First-principles data

When a neutral Al vacancy (7-fold site) in Sr3Zn2Al7 [C2/m] (36-atom cell, from the pure elements) is calculated with SevenNet-l3i5 (machine-learned potential), the energy of formation is 0.76 eV.
When a neutral missing C atom (site 1 of 2) in Zr6AlC4 [P2_1/m] (pure-element reservoirs, 44-atom supercell) is calculated with DFT-r2SCAN, the energy of formation is 2.54 eV.